DFT results

At the r²SCAN+rVV10 level, YSc3O6 [P21/m] shows a net spin moment of 0.00 Bohr magnetons per atom.